## gas-phase reaction BiBr3 → BiBr2 + Br
PBE0-D3(BJ) results
d_reactant(Bi-Br), leaving ligand: 2.577 Å
sum of Wiberg-Mayer bond orders to the leaving ligand: 0.90
relaxed force constant of the bond that breaks: 168 N/m
q_Bader(LG), reactant (LG = leaving group): -0.45 e
vertical bond dissociation energy, electronic energy only: 283 kJ/mol